Simulation summary

| crystal | symmetry | method | bulk modulus B_0 [GPa] |
|---|---|---|---|
| Bi1 Ga2 O8 Ta1 | Cmmm, no. 65 | DFT-PBEsol | 192 |
| Ge2 Mg2 N3 P1 | C2, no. 5 | PET-OMAD-S (machine-learned potential) | 116 |
| Li2GaAlSe4 | I-42m | DFT-PBEsol | 42 |
| Al6 Cu1 Pt1 | P4/mmm, no. 123 | EAM (force field) | 101 |
| Rb2Na2SeTe | P4mm | DFT-PBEsol | 19 |
| Cu5 Rh1 | Cmmm, no. 65 | DFT-HSE06 | 149 |
| ordered AuBr0.5I0.5 | P-42_1m, no. 113 | PET-MAD-S 1.6+D3(BJ) (machine-learned potential) | 20 |
| Ag3 S2 Se2 V1 | Cmm2, no. 35 | DFT-PBEsol | 28 |
| KSnAs | P3m1 | PET-MAD-S 1.6 (machine-learned potential) | 28 |
| ordered LiAl0.5Ga0.5S1.5Se0.5 | P1, no. 1 | DFT-PBEsol | 45 |
| As5 Ga7 P2 | R3m, no. 160 | PET-OMAD-S (machine-learned potential) | 67 |
| O3 Sc1 Y1 | R-3, no. 148 | DFT-r2SCAN | 166 |